First-principles data

| Crystal | Space group | Case | Theory | Strain energy [meV/atom] | Half-trace of the in-plane stress tensor (compression negative) [GPa] |
|---|---|---|---|---|---|
| CuRb3I2 | Immm, orthorhombic | +1% (001) biaxial strain | LDA+U | 0.578 | 0.211 |